rev-vdW-DF2 gives a bilayer of H-WSTe (Te-W-S from the bottom) on WSe2 in AbA BcB stacking (sites lettered from the bottom, anions in capitals, strained to a common lattice) (remark: not checked against measurements) a valence band maximum with respect to the top-surface vacuum level of -6.010 eV and an E_CBM − E_vac (top side) of -5.150 eV.